Computed values

Ti2AlC in P63/mmc, MAX-phase structure, in shear on (0001) along [2-1-10], other stresses relaxed
functional: r²SCAN
true shear stress (at 1.4% shear strain): 1.66 GPa
true shear stress (at 3.5% shear strain): 4.08 GPa
true shear stress (at 7% shear strain): 7.63 GPa
true shear stress (at 10.5% shear strain): 10.2 GPa
true shear stress (at 12.2% shear strain): 11.0 GPa
true shear stress (at 14% shear strain): 11.3 GPa

rhombohedral Sb2Te3 in No. 166, tetradymite structure, (0001) shear plane, [1-100] shear direction, other stress components relaxed
functional: r2SCAN+rVV10
true shear stress (at 1.4% shear strain): 0.22 GPa
true shear stress (at 3.5% shear strain): 0.43 GPa
true shear stress (at 4.4% shear strain): 0.47 GPa
true shear stress (at 5.2% shear strain): 0.49 GPa
true shear stress (at 6.1% shear strain): 0.47 GPa
true shear stress (at 7% shear strain): 0.45 GPa